First-principles data

ωB97X-D3(BJ) gives the homogeneous gas-phase protolytic reaction between BBrF2 and HF producing BF3 and HBr a d(B–F) of the new bond in the first product of 1.32 Å, a Mayer bond order of the first product's new boron–fluorine bond of 1.25, a Hirshfeld charge q(B) in the first product of 0.43 e, an interatomic distance R(H-Br) of the newly created bond in the second product of 1.42 Å and a Mayer bond order between the newly bonded H and Br atoms in the second product of 0.99.